Calculated properties

Q: What does LDA (VWN) give for Hf₂N₄NbZr (No. 47)?
A: The density of states within about 0.2 eV of the Fermi level is 0.338 states/eV per atom.

Task: estimate the GGA-PBEsol result for Al₂Ga₂N₃P (No. 160).
Answer: density of states within about 0.2 eV of the Fermi level 0.109 states/eV per atom

Task: estimate the rVV10 result for ZrSnS2Se2 (Pm) (at 6 GPa).
Answer: density of states within about 0.2 eV of the Fermi level 0.200 states/eV per atom

Task: estimate the r2SCAN+rVV10 result for La2NiGe3 (Pmm2).
Answer: density of states within about 0.2 eV of the Fermi level 0.456 states/eV per atom